Relaxed structures from a DFT study of these cases:
- bulk wurtzite Al0.67Sc0.33N; ordered alloy with zigzag chains of the rarer cation, stress-free
- bulk rock-salt TaN; stress-free
- a shorted capacitor of wurtzite Al0.67Sc0.33N (0001) between Ta-ended TaN(111) electrodes; 8 cation planes thick, ordered alloy with zigzag chains of the rarer cation, rock-salt TaN strained to fit the film, abrupt single-domain model

They can include metastable forms, forms that only their symmetry keeps from distorting, and reference structures, such as a clean host or a free molecule. Many lattices were held, and may come from another functional. Learned potentials proposed many of the starting structures, and made any amorphous part.

A periodic stack of film and electrode (32 Al, 66 N, 16 Sc and 24 Ta atoms), relaxed in r2SCAN+rVV10 with its third lattice vector free:
138
Lattice="5.6364 0 0 0 9.8101 0 1.0436 -1.4794 29.2773" pbc="T T T"
N 2.903 1.798 1.876
N 0.094 3.164 1.874
N 0.13 6.697 1.863
N 2.952 8.016 1.864
N 5.516 0.032 2.062
N 2.708 4.903 2.128
Sc 1.961 -0.007 2.324
Al 4.694 1.699 2.447
Sc 4.791 4.938 2.417
Al 4.728 8.155 2.44
Al 1.871 3.23 2.486
Al 1.902 6.594 2.469
N 4.618 1.808 4.335
N 1.812 6.703 4.349
N 4.637 8.042 4.33
N 1.793 3.129 4.361
N 2.046 0.008 4.529
N 4.863 4.927 4.581
Sc 5.59 0.022 4.803
Sc 2.761 4.915 4.833
Al 2.845 1.688 4.926
Al 5.659 3.232 4.95
Al 5.676 6.615 4.945
Al 2.86 8.143 4.923
N 2.925 1.794 6.81
N 5.74 3.133 6.828
N 5.751 6.713 6.821
N 2.934 8.037 6.808
N 5.508 0.015 7.005
N 2.688 4.919 7.03
Sc 1.964 0.009 7.282
Sc 4.787 4.927 7.288
Al 4.699 1.691 7.403
Al 1.883 3.23 7.405
Al 1.886 6.608 7.407
Al 4.704 8.147 7.405
N 4.624 1.793 9.287
N 1.809 3.128 9.288
N 1.804 6.713 9.292
N 4.625 8.038 9.29
N 2.045 0.01 9.461
N 4.866 4.924 9.481
Sc 2.771 4.924 9.738
Sc 5.597 0.009 9.753
Al 2.846 1.682 9.867
Al 5.665 3.239 9.859
Al 5.667 6.603 9.886
Al 2.848 8.15 9.875
N 5.739 3.136 11.741
N 2.92 1.779 11.753
N 5.738 6.701 11.784
N 2.918 8.055 11.761
N 5.518 0.001 11.932
N 2.689 4.929 11.914
Sc 4.765 4.91 12.23
Sc 1.95 0.009 12.274
Al 4.711 1.678 12.308
Al 1.889 3.249 12.299
Al 1.894 6.6 12.345
Al 4.692 8.154 12.351
N 4.647 1.779 14.178
N 1.824 3.155 14.17
N 1.827 6.706 14.239
N 4.603 8.053 14.244
N 4.849 4.904 14.437
N 2.033 0.018 14.512
Sc 5.555 0.019 14.788
Al 2.876 1.734 14.759
Al 5.691 3.211 14.76
Sc 2.755 4.911 14.771
Al 5.665 6.603 14.762
Al 2.846 8.137 14.88
N 3.007 1.896 16.606
N 5.823 3.084 16.627
N 5.761 6.713 16.619
N 2.933 8.061 16.844
N 5.506 0.02 16.973
Sc 2.004 0.135 17.05
N 2.707 4.94 16.986
Sc 4.857 4.886 17.058
Al 4.713 1.746 17.343
Al 1.912 3.209 17.342
Al 1.83 6.61 17.326
Al 4.764 8.105 17.33
Ta 2.864 4.974 19.316
Ta 5.627 -0.036 19.372
Ta 2.821 8.234 19.395
Ta 5.657 3.267 19.635
Ta 2.803 1.656 19.693
Ta 5.629 6.576 19.671
N 1.089 4.907 20.593
N 3.852 -0.116 20.71
N 0.911 1.465 20.696
N 3.73 3.485 20.678
N 3.552 6.597 20.654
N 1.1 8.411 20.737
Ta 4.685 1.707 21.744
Ta 1.854 3.269 21.772
Ta 4.707 5.038 21.817
Ta 1.712 6.57 21.833
Ta 4.797 8.08 21.821
Ta 2.033 0.155 22.062
N 2.79 4.953 22.989
N 5.687 0.146 23.069
N 2.888 1.923 23.134
N 5.655 3.265 23.062
N 2.909 8.219 23.068
N 5.975 7.129 23.336
Ta 6.47 5.137 24.102
Ta 3.977 6.595 24.097
Ta 3.718 0.175 24.338
Ta 3.845 3.457 24.35
Ta 1.082 1.692 24.465
Ta 1.195 8.506 24.657
N 1.859 3.564 25.306
N 2.069 6.592 25.382
N 4.793 8.267 25.381
N 4.773 1.915 25.531
N 4.783 5.008 25.522
Ta 2.901 2.06 26.645
Ta 5.781 6.646 26.646
Ta 5.442 0.201 26.678
Ta 2.916 5.018 26.682
Ta 5.855 3.474 26.768
Ta 3.18 8.171 26.774
N 1.207 -1.276 26.862
N 5.617 0.41 28.715
N 2.807 1.618 28.672
N 2.908 5.187 28.719
N 5.728 6.558 28.707
N 5.91 3.464 28.848
N 3.148 8.314 28.921
Sc 6.669 -1.402 29.039
Sc 3.817 3.388 29.211
Al 3.864 0.21 29.271
Al 1.062 1.796 29.271
Al 1.116 5.112 29.254
Al 3.949 6.642 29.259
